DFT results

## orthorhombic CuAlW5Ti [Pmm2]
HSE06 hybrid DFT results
density of electronic states g(E) within roughly 0.4 eV on either side of the Fermi level: 0.660 states/eV per atom
excess enthalpy over a mechanical mixture of P-4m2 TiW5Al2 and P-4m2 TiW5Cu2: 19.34 meV atom⁻¹

## Sn2SiGe2 [P1], neutral Sn interstitial, 30-atom cell
DFT (PBEsol) results
density of electronic states g(E) within roughly 0.4 eV on either side of the Fermi level: 0.195 states/eV per atom